{"compound": "KGeTaS5", "space_group": "P-1", "system": "molybdenum incorporated on the tantalum sublattice, 1-in-6 replacement", "method": "PBEsol", "remark": "doubtful", "net spin magnetisation per cell [μ_B]": 0.497, "largest atomic spin magnetic moment [μ_B]": 0.207}
{"compound": "HfZrB4", "space_group": "P6/mmm", "method": "HISS+SOC", "near-Fermi-level density of states (DOS, window half-width ≈ 0.2 eV) [states/eV per atom]": 0.091}
{"compound": "AgCuInGaSe4", "space_group": "I-4", "system": "thallium incorporated on the indium sublattice, 1-in-4 replacement", "method": "HSE06", "theoretical widest band gap in the vicinity of the Fermi level [eV]": 0.755, "theoretical gap between the highest occupied and lowest unoccupied levels [eV]": 0.755}
{"compound": "CaIr2In7", "space_group": "I4/mmm", "system": "(100) facet, 9.1 Å thick film", "method": "r²SCAN", "average distance from each atom to its closest neighbor [angstrom]": 2.806, "height difference between the highest and lowest nuclei in the film [angstrom]": 7.678, "minimum interatomic distance [angstrom]": 2.583}
{"compound": "B5N2P2As", "space_group": "I-4m2", "method": "PET-OMAD-S (machine-learned potential)", "B_0 [GPa]": 199}
{"compound": "Cs5HF4", "space_group": "I4/m", "method": "PBEsol", "remark": "doubtful", "harmonic mean of the directional hole effective masses [m0]": 1.579}
{"compound": "Na2NiGaF7", "space_group": "Imma", "system": "lead incorporated on the sodium sublattice (site 1 of 2), 1-in-8 replacement", "method": "WC", "remark": "not the ground state", "theoretical widest band gap in the vicinity of the Fermi level [eV]": 1.161, "theoretical gap between the highest occupied and lowest unoccupied levels [eV]": 0.000}
{"compound": "MnSb2O6", "space_group": "P-31m", "system": "neutral Mn interstitial, 27-atom cell, from the pure elements", "method": "r²SCAN", "formation energy [eV]": 1.05}
{"compound": "TlBO3", "space_group": "R-3c", "method": "PBEsol", "harmonic mean of the directional hole effective masses [m0]": 1.390}
{"compound": "Cs2PdAuO4", "space_group": "Amm2", "method": "r²SCAN", "atomic volume [Å^3/atom]": 24.4}
{"compound": "ScCo4Al8", "space_group": "Immm", "system": "lead incorporated on the aluminum sublattice (next to 5 Al, 4 Co and 1 Sc), 1-in-16 replacement", "method": "r²SCAN", "substitution energy E_sub [eV]": 2.02}
{"compound": "WMoIrAg", "space_group": "Pmm2", "system": "(010) facet, 20.2 Å thick film", "method": "PBEsol", "theoretical electronic band gap [eV]": 0.00}